Computed values

Formula  Space group  System  Method  Result
m-zirconium dioxide  -  Ga$_\text{Zr}$-La$_\text{Zr}$ pair, charge state -2  r2SCAN  net atomic charge from Bader analysis for one O atom 3.1 Å from the center of the defect -1.36 e; ⟨q$_{Bader}$⟩ over 2 O atoms at 3.2 Å from the defect centre -1.33 e; net atomic charge from Bader analysis for one O atom 3.3 Å from the center of the defect -1.31 e; net atomic charge from Bader analysis for one O atom 3.4 Å from the center of the defect -1.30 e; net atomic charge from Bader analysis for one O atom 3.5 Å from the center of the defect -1.35 e; net atomic charge from Bader analysis for one O atom 3.9 Å from the center of the defect -1.35 e
beta-gallium(III) oxide  C2/m  Ge$_\text{Ga}$-In$_\text{Ga}$ pair, defect charge +1, Ga sites with CN = 4 (host Ga–O 1.84–1.87 Å) and CN = 6 (host Ga–O 1.94–2.07 Å)  r2SCAN  net atomic charge from Bader analysis for one O atom 0.9 Å from the center of the defect -1.30 e; ⟨q$_{Bader}$⟩ over 2 O atoms at 2.3 Å from the defect centre -1.29 e; net atomic charge from Bader analysis for one O atom 2.4 Å from the center of the defect -1.30 e; Bader charge of one Ga atom 2.8 Å from the defect center (lower value of the 2 types at that distance) 1.92 e; net Bader charge of one gallium atom located 2.8 Å from the center of the defect, for the higher-valued of 2 kinds of site there 2.00 e; net atomic charge from Bader analysis for one O atom 2.9 Å from the center of the defect -1.29 e
monoclinic hafnia  P2$_1$/c  Nb$_\text{Hf}$-N$_\text{i}$ pair, charge state +2  r2SCAN  net atomic charge from Bader analysis for one O atom 3.7 Å from the center of the defect -1.34 e
alpha-quartz silica  -  N$_\text{O}$-Zr$_\text{Si}$ pair, charge state +1  r2SCAN  net atomic charge from Bader analysis for one O atom 1.6 Å from the center of the defect -0.98 e; net atomic charge from Bader analysis for one O atom 2.1 Å from the center of the defect -1.40 e; net atomic charge from Bader analysis for one O atom 2.2 Å from the center of the defect -1.42 e; net atomic charge from Bader analysis for one Si atom 2.5 Å from the center of the defect 3.17 e; net atomic charge from Bader analysis for one O atom 2.7 Å from the center of the defect -1.61 e; net atomic charge from Bader analysis for one Si atom 3.2 Å from the center of the defect 3.22 e